Calculated properties

* a-Ga-Zn-O (cation ratio Ga:Zn = 1:5), O atom (bonded to 2 Ga and 1 Zn; to 2 Ga and 2 Zn without the defect; 3.85 Å from the defect) at interstitial H (charge -1; as a hydroxyl; nearest metals Zn at 2.3 Å, Zn at 2.5 Å, Zn at 2.8 Å, Zn at 3.0 Å and Zn at 3.4 Å): LAK on r²SCAN geometries (remark: such values missed their lab check; a learned potential made the glass; metals trap two of the electrons, and in HSE06 such forms are almost never as stable as charge +1; includes a lasting rearrangement of the glass) ¹⁷O C_Q 4.11 MHz
* a-In–Ga–Zn–O with cation ratio In:Ga:Zn = 10:1:1, O atom (bonded to 2 In and 1 Zn; to 3 In and 1 Zn without the defect; 3.30 Å from the defect) at an O vacancy (charge +2; the missing O was bonded to 2 In and 1 Zn; nearest metals Zn at 1.7 Å, In at 2.5 Å, In at 2.6 Å, In at 3.4 Å and In at 3.5 Å): HSE06 on r²SCAN geometries (remark: such values missed their lab check; a learned potential made the glass) ¹⁷O C_Q 5.06 MHz
* a-Ga-Zn-O (cation ratio Ga:Zn = 2:1), O atom (bonded to 2 Ga and 1 Zn at 1.84 to 2.02 Å), defect-free, melt-quenched sample 7: HSE06 on r²SCAN geometries (remark: such values missed their lab check; a learned potential made the glass) ¹⁷O C_Q 6.44 MHz
* a-Ga-Zn-O (cation ratio Ga:Zn = 1:2), O atom (neighbours Zn at 1.87 Å (which has 4 O), Zn at 1.88 Å (4 O), Zn at 1.93 Å (4 O); 2.84 Å from the defect) at an O vacancy with one H 3.9 Å away (charge -1; as H on metal; the missing O was bonded to 4 Zn; the metals nearest to the vacant site are Zn at 1.6 Å, Zn at 1.8 Å, Zn at 1.9 Å, Zn at 2.1 Å and Zn at 2.9 Å): HSE06 on r²SCAN geometries (remark: such values missed their lab check; a learned potential made the glass; it may ionize in a larger cell; metals trap two of the electrons, and in HSE06 such forms are almost never as stable as charge +1) ¹⁷O C_Q 4.48 MHz, asymmetry ηQ of the quadrupole coupling tensor 0.57
* amorphous In-Zn oxide (In:Zn = 1:2), O atom (bonded to 1 In and 3 Zn; 3.15 Å from the defect) at an O vacancy (charge 0; the missing O was bonded to 4 Zn; nearest metals Zn at 1.6 Å, Zn at 1.7 Å, Zn at 1.8 Å, Zn at 2.4 Å and Zn at 3.4 Å): DFT-r2SCAN (remark: such values missed their lab check; a learned potential made the glass; the sign means little, as η is near 1) ¹⁷O C_Q 1.41 MHz, asymmetry ηQ of the quadrupole coupling tensor 0.98
* amorphous In-Ga oxide (In:Ga = 1:2), O atom (bonded to 2 In and 2 Ga at 1.84 to 2.32 Å), defect-free, quenched sample 3: DFT-r2SCAN (remark: such values missed their lab check; a learned potential made the glass) ¹⁷O C_Q 1.78 MHz, asymmetry ηQ of the quadrupole coupling tensor 0.27
* amorphous In-Zn oxide (In:Zn = 2:1), O atom (neighbours In at 2.13 Å (which has 6 O), In at 2.17 Å (6 O), In at 2.17 Å (5 O); 2.62 Å from the defect) at an O vacancy holding two H (charge 0; as two H on metals; the missing O was bonded to 2 In and 2 Zn; nearest metals Zn at 2.1 Å, In at 2.3 Å, In at 2.5 Å, In at 3.0 Å and Zn at 3.3 Å): LAK on r²SCAN geometries (remark: such values missed their lab check; a learned potential made the glass; includes a lasting rearrangement of the glass) ¹⁷O C_Q 2.53 MHz, asymmetry ηQ of the quadrupole coupling tensor 0.56
* a-In–Ga–Zn–O with cation ratio In:Ga:Zn = 2:3:1, O atom (bonded to 2 In and 1 Ga; 2.58 Å from the defect) at an O vacancy holding two H (charge 0; as two H on metals; the missing O was bonded to 1 In, 2 Ga and 1 Zn; nearest metals Ga at 2.0 Å, Ga at 2.2 Å, In at 2.3 Å, Zn at 2.8 Å and Ga at 3.4 Å): LAK on r²SCAN geometries (remark: such values missed their lab check; a learned potential made the glass) ¹⁷O C_Q 4.44 MHz
* a-In-Ga-O (cation ratio In:Ga = 1:5), O atom (bonded to 3 Ga; 3.25 Å from the defect) at an O vacancy (charge 0; the missing O was bonded to 1 In and 2 Ga; nearest metals Ga at 1.4 Å, In at 2.0 Å, Ga at 2.7 Å, Ga at 2.9 Å and Ga at 3.3 Å): HSE06 on r²SCAN geometries (remark: such values missed their lab check; a learned potential made the glass) ¹⁷O C_Q 6.17 MHz
* a-In-Ga-O (cation ratio In:Ga = 3:1), O atom (bonded to 4 In; 2.59 Å from the defect) at interstitial H (charge -1; as H on metal; nearest metals In at 1.9 Å, In at 2.0 Å, Ga at 2.7 Å, In at 3.2 Å and In at 3.2 Å): LAK on r²SCAN geometries (remark: such values missed their lab check; a learned potential made the glass; usually not the lowest form at this charge; includes a lasting rearrangement of the glass) ¹⁷O C_Q 2.51 MHz
* amorphous In-Ga-Zn oxide (In:Ga:Zn = 3:2:1), O atom (bonded to 2 In and 2 Ga; to 1 In and 2 Ga without the defect; 2.62 Å from the defect) at an O vacancy holding two H (charge 0; as two H on metals; the missing O was bonded to 2 In and 2 Ga; nearest metals Ga at 1.6 Å, Ga at 1.9 Å, In at 2.9 Å, In at 3.4 Å and In at 3.5 Å): LAK on r²SCAN geometries (remark: such values missed their lab check; a learned potential made the glass; includes a lasting rearrangement of the glass) ¹⁷O C_Q -3.21 MHz
* a-Ga-Zn-O (cation ratio Ga:Zn = 1:1), O atom (bonded to 2 Ga and 1 Zn at 1.88 to 2.00 Å), defect-free, melt-quenched sample 7: HSE06 on r²SCAN geometries (remark: such values missed their lab check; a learned potential made the glass) ¹⁷O C_Q 4.21 MHz
* a-In–Ga–Zn–O with cation ratio In:Ga:Zn = 1:4:1, O atom (bonded to 3 Ga; 3.24 Å from the defect) at interstitial H (charge +1; as a hydroxyl; nearest metals Ga at 2.4 Å, Zn at 2.5 Å, Ga at 3.1 Å, Ga at 3.2 Å and Ga at 3.3 Å): LAK on r²SCAN geometries (remark: such values missed their lab check; a learned potential made the glass; includes a lasting rearrangement of the glass) ¹⁷O C_Q 5.99 MHz
* a-In-Ga-O (cation ratio In:Ga = 1:1), O atom (bonded to 2 In and 1 Ga; 3.08 Å from the defect) at an O vacancy (charge +2; the missing O was bonded to 3 In and 1 Ga; nearest metals In at 2.4 Å, In at 2.4 Å, Ga at 2.5 Å, In at 2.6 Å and Ga at 3.1 Å): DFT-r2SCAN (remark: such values missed their lab check; a learned potential made the glass; includes a lasting rearrangement of the glass) ¹⁷O C_Q 5.10 MHz, asymmetry ηQ of the quadrupole coupling tensor 0.57
* a-In–Ga–Zn–O with cation ratio In:Ga:Zn = 3:1:1, O atom (bonded to 2 In, 1 Ga and 1 Zn; 2.65 Å from the defect) at an O vacancy holding one H (charge +1; as H on metal; the missing O was bonded to 1 In and 2 Ga; nearest metals Ga at 1.9 Å, Ga at 2.2 Å, In at 2.8 Å, In at 3.4 Å and In at 3.5 Å): HSE06 on r²SCAN geometries (remark: such values missed their lab check; a learned potential made the glass) ¹⁷O C_Q -2.83 MHz
* a-In–Ga–Zn–O with cation ratio In:Ga:Zn = 1:3:6, O atom (bonded to 1 Ga and 3 Zn; 2.56 Å from the defect) at an O vacancy holding one H (charge -1; as H on metal; the missing O was bonded to 4 Zn; nearest metals Zn at 1.6 Å, Zn at 1.8 Å, Zn at 1.8 Å, Zn at 2.3 Å and Zn at 3.1 Å): HSE06 on r²SCAN geometries (remark: such values missed their lab check; a learned potential made the glass; metals trap two of the electrons, and in HSE06 such forms are almost never as stable as charge +1) ¹⁷O C_Q -3.64 MHz